According to GGA-PBE, the neutral Vac<sub>Ti</sub> defect in a sheet of titanium disulphide (48-site supercell) (remark: doubtful: the moment doesn't fit the electron count, so bands are partly filled on this k-mesh) has a total magnetization of the cell of 1.5 μ_B and a largest on-site spin moment of 0.259 μ_B.
According to WC, the As<sub>S</sub> defect in NaLi<sub>2</sub>PS<sub>4</sub> [I-4] (sublattice concentration 1/16) has a total magnetization of the cell of 1 μ_B and a largest on-site spin moment of 0.620 μ_B.
At the HSE level, the Mg<sub>Cu</sub> defect in dicopper oxide [Pn-3m] (doped with 25% magnesium) (remark: doubtful) shows a total magnetization of the cell of 0.037 μ_B and a largest on-site spin moment of 0.003 μ_B.
At the GGA-PBEsol level, the neutral Vac<sub>N</sub> defect in willemite-II trisilicon tetranitride (28-site supercell) shows a total magnetization of the cell of 1 μ_B and a largest on-site spin moment of 0.093 μ_B.
According to GGA-PBEsol, the neutral Vac<sub>As</sub> defect in ordered In<sub>0.5</sub>Ga<sub>0.5</sub>P<sub>0.5</sub>As<sub>0.5</sub> [Pmm2] (32-site supercell) (remark: doubtful: the moment doesn't fit the electron count, so bands are partly filled on this k-mesh) has a total magnetization of the cell of 0.775 μ_B and a largest on-site spin moment of 0.046 μ_B.
According to r²SCAN, the neutral Cu<sub>i</sub> defect in silicon(IV) oxide [P6<sub>3</sub>22] (36-site supercell) has a total magnetization of the cell of 1 μ_B and a largest on-site spin moment of 0.411 μ_B.
At the r2SCAN+D3(BJ) level, Al substituting for Sn in SnSi3C4 [P-43m] (1 in 8) (remark: doubtful) shows a total magnetization of the cell of 0.007 μ_B and a largest on-site spin moment of 0.000 μ_B.
According to GGA-PBEsol, the neutral Al<sub>As</sub> defect (site 6 of 6) in In<sub>2</sub>Ga<sub>3</sub>AlAs<sub>6</sub> (indium gallium aluminum arsenide) [P1] (24-site supercell) has a total magnetization of the cell of 0.081 μ_B and a largest on-site spin moment of 0.008 μ_B.